{"compound": "SnCa2SrTe4", "space_group": "P2/m, monoclinic", "system": "(111) face, outermost layer SnCa2SrTe4, subsurface SnCa2SrTe4", "method": "r2SCAN+rVV10", "surface energy [J/m²]": 0.4}
{"compound": "Ca5Sr4", "space_group": "I4/mmm, tetragonal", "system": "(101) face, outermost layer SrCa2, subsurface Sr2Ca", "method": "r2SCAN meta-GGA", "surface energy [J/m²]": 0.5}
{"compound": "cuprorivaite (CuCaSi4O10)", "system": "(001) face, outermost layer half a plane of Ca, subsurface CuO4", "method": "r2SCAN meta-GGA", "surface energy [J/m²]": 0.8}
{"compound": "SrAl2SiO3N2", "space_group": "P212121", "system": "(011) surface, ending in O over SrO", "method": "r2SCAN meta-GGA", "surface energy [J/m²]": 2.0}
{"compound": "V2HfO6", "space_group": "C2/m, monoclinic", "system": "(010) face, outermost layer V2HfO6, subsurface V2HfO6", "method": "r2SCAN+U", "surface energy [J/m²]": 1.1}
{"compound": "CdGeP2 chalcopyrite", "system": "(101) face, outermost layer half a plane of P, subsurface Cd", "method": "r2SCAN meta-GGA", "surface energy [J/m²]": 0.8}
{"compound": "NiSO4", "space_group": "Cmcm, orthorhombic", "system": "(112) face, outermost layer O, subsurface O and O", "method": "r2SCAN+U", "surface energy [J/m²]": 0.7}
{"compound": "melilite-type Be2LiNa2F7", "system": "(101) face, outermost layer F (out of 3 F), subsurface Na, 2 F (out of 3 F) and Be", "method": "r2SCAN meta-GGA", "surface energy [J/m²]": 0.4}